free-standing (001) slab of antipolar orthorhombic (Pbca) ZrO2 with 6 cation layers, indexed on a 10.1 × 5.3 × 5.1 Å cell, at +3% biaxial strain, bare | r²SCAN+rVV10 (remark: not checked against measurements) | average metal–oxygen bond distance for surface O bonded to 2 cations: 1.98 angstrom | average Bader charge on surface O atoms bonded to 2 cations: -1.24 e | average metal–oxygen bond distance for surface O bonded to 3 cations: 2.12 angstrom | average Bader charge on surface O atoms bonded to 3 cations: -1.31 e
gaseous ZrClBr3, name: tribromochlorozirconium | ωB97X-D3(BJ) | Zr-Cl internuclear distance: 2.307 angstrom | Zr–Br distance (center to ligand): 2.453 angstrom | θ_min(Br–Zr–Br): 109 deg | maximum bond angle θ(Br-Zr-Br): 110 deg | minimum Br-Zr-Cl angle: 109 deg | max. bond angle Br-Zr-Cl: 110 deg